r2SCAN, averaged at 300 K gives CaGeO3 (Imma) a mean hole mass of 1.538 mₑ.